Simulation summary

Compound, Theory, Remark, Result
"amorphous Al2O3–crystalline Ru3Ta interface, interfacial oxygen 4.5 nm⁻²", r2SCAN with HSE06 band edges, a learned potential made the glass; doubtful, ΦBp 3.94 eV
P-6m2 MoP(10-11) on I4/mmm In(101), r2SCAN+rVV10, -, ideal work of separation (W_sep) 2.33 J m⁻²; shortest interatomic distance across the interface 2.77 Å; Φ(MoP) − Φ(In) 0.28 eV
BaZrN2(001) (P4/nmm) on a LaCuOSe(102) (P4/nmm) substrate, r2SCAN+rVV10, -, ideal work of separation (W_sep) 1.06 J m⁻²; shortest interatomic distance across the interface 1.90 Å; interface dipole (ID) -2.03 eV
"amorphous HfSiO4–crystalline TiC interface, interfacial oxygen 2 nm⁻²", DFT (r2SCAN), a learned potential made the glass, Φm of the separated electrode 4.587 eV; work of separation with slabs frozen at the interface geometry 2.584 J m⁻²